formula & case & method & shortest bond from adsorbate O to surface Ru [Å] & C-H bond length within the adsorbate [Å] & C-O bond length within the adsorbate [Å] \\
\hline
CH3O adsorbed on Ru(10-15) precovered with 1.8 (EtCp) per nm² & 1.69 nm² cell & rev-vdW-DF2 & 2.08 & 1.10 & 1.43 \\